First-principles data

According to r2SCAN on r2SCAN+rVV10 geometries, a free-standing (-111) film of 6 cation layers cut from monoclinic (P21/c) HfO2 (bare, doped with 1 Zr for Hf per 44 Å² cell, dopants in the second cation layer) (remark: the same calculation in r2SCAN+rVV10 missed its lab check) has a segregation energy from the film's middle (negative if favorable) of -0.001 eV per Zr.